First-principles data

SnZr3N [Cmcm], substitutional Ge impurity at the Sn site (GeSn), substitution level 1/6; r²SCAN; lattice constant a: 3.486 Å; lattice constant b: 11.66 Å; lattice constant c: 8.914 Å; mean distance from the doped site to its 8 nearest neighbours: 2.888 Å; change in volume per atom: -1.439 %
MgCd4HgTe6 [Cm], Cl substituting for Te (site 1 of 6), 1 in 18; r²SCAN; lattice constant a: 15.42 Å; lattice constant b: 4.668 Å; lattice constant c: 13.09 Å; mean distance from the doped site to its 4 nearest neighbours: 3.043 Å; change in volume per atom: 1.067 %
Ga3RuY [Pm-3m]; r²SCAN; lattice constant a: 6.389 Å
NbSi [P213], Ta substituting for Nb, 1 in 16; r²SCAN; lattice constant a: 5.042 Å; mean distance from the doped site to its 13 nearest neighbours: 2.882 Å; change in volume per atom: -0.100 %
ZrMoSeTe3 [P3m1], P substituting for Te (site 3 of 3), 1 in 12; r²SCAN+rVV10; lattice constant a: 3.671 Å; lattice constant c: 13.54 Å; mean distance from the doped site to its 3 nearest neighbours: 2.557 Å; change in volume per atom: -2.493 %
Ge6SnSe8, I substituting for Se (site 4 of 4) in a sheet, 1 in 16; GGA-PBEsol; lattice constant a: 9.106 Å; lattice constant b: 9.115 Å; height between the outermost atoms: 3.455 Å; mean distance from the doped site to its 3 nearest neighbours: 3.009 Å; change in area per atom: 0.500 %
Pt2Au [I4/mmm]; r²SCAN; lattice constant a: 2.812 Å; lattice constant c: 12.13 Å; density: 20.32 g/cm³; mean distance to the nearest neighbour: 2.785 Å; shortest distance between two atoms: 2.771 Å
In8P3Sb5 [Cm]; r²SCAN; lattice constant a: 14.82 Å; lattice constant b: 4.463 Å; lattice constant c: 15.46 Å; density: 5.344 g/cm³; mean distance to the nearest neighbour: 2.663 Å; β of the conventional cell: 100.1 °
TaN [P-62m], Ga substituting for Ta (6-fold site), 1 in 18; r²SCAN; lattice constant a: 5.198 Å; lattice constant c: 2.904 Å; mean distance from the doped site to its 6 nearest neighbours: 2.158 Å; change in volume per atom: -0.274 %
Ga3InSe3S, substitutional Si impurity at the Ga site (SiGa) (next to 1 In, 1 S and 2 Se) in a sheet, substitution level 1/12; r²SCAN; lattice constant a: 3.791 Å; lattice constant b: 6.629 Å; height between the outermost atoms: 5.095 Å; mean distance from the doped site to its 4 nearest neighbours: 2.388 Å; change in area per atom: 1.082 %
HfWRuC [P-6m2], Cr substituting for W, 1 in 8; r²SCAN; lattice constant a: 3.046 Å; lattice constant c: 13.60 Å; mean distance from the doped site to its 3 nearest neighbours: 2.012 Å; change in volume per atom: -0.875 %
InSc3O [R-3m]; r²SCAN; lattice constant a: 6.269 Å; lattice constant c: 7.683 Å